Computed values

According to perturbation theory (r²SCAN), Mg11SnAs8 [#164] (temperature: 900, bands: hse06, carriers: electrons, doping: 19) has an optical dielectric constant (AMSET input) of 10.9.
At the perturbation theory (r²SCAN) level, rhombohedral As2Te3 (temperature: 600, bands: hse06, carriers: electrons, doping: 19) shows an optical dielectric constant (AMSET input) of 49.4.
According to perturbation theory (r²SCAN), ordered Mg0.25Zn0.75Sb [#7] (temperature: 600, bands: hse06, carriers: holes, doping: 19) has an optical dielectric constant (AMSET input) of 19.1.
According to perturbation theory (r²SCAN), Lu3Au3Bi4 [#220] (temperature: 300, bands: hse06, carriers: holes, doping: 19) has an optical dielectric constant (AMSET input) of 33.1.